First-principles data

crystal  space group  theory  result
Hf₂WZn  P4/mmm  r2SCAN  mean Bader charge on hafnium atoms 1.20 e; mean Bader charge on tungsten atoms -1.43 e; mean Bader charge on zinc atoms -0.98 e
Sc₃NiC₄  Immm  r2SCAN  mean Bader charge on scandium atoms 1.67 e; mean Bader charge on nickel atoms 0.07 e; mean Bader charge on carbon atoms -1.27 e
Pt₂Ge₃  Pnma  r2SCAN  mean Bader charge on platinum atoms -0.78 e; mean Bader charge on germanium atoms 0.52 e
LiCeSn₂  Cmcm  r2SCAN  mean Bader charge on lithium atoms 0.83 e; mean Bader charge on cerium atoms 1.41 e; mean Bader charge on tin atoms -1.12 e